Calculated properties

compound; symmetry; system; theory; remark; electron band mass [m₀]; experiment
Al2PAs; Ima2; -; revPBE; -; 0.31; -
AlGa3P4; P-43m; +2.4% biaxial strain in the (001) plane, other dimensions held; GGA-PBE; -; 0.11; -
F3 N3 Sc4; C2, #5; -1% uniaxial strain along [100]; GGA-PBE; -; 1.95; -
B1 C1 O1 Sc1; -; two-dimensional structure, on the lattice of InBCO; GLLB-SC; -; 0.68; -
Sr3AlAs3; Cmce; -3% uniaxial strain along [100]; GGA-PBE; -; 0.49; -
Sc3InN4; R-3m; +1.6% biaxial strain in the (0001) plane; GGA-PBE; -; 0.45; -
S1 Te2 Zn3; C222, #21; +2.4% biaxial strain in the (001) plane; GGA-PBEsol; -; 0.10; -
rutile TiO2; -; +5.4% shear strain between [110] and [001]; vdW-DF; doubtful; 0.91; unstrained TiO2 (anatase, I41/amd): electron mass = 1 m_e (approximate)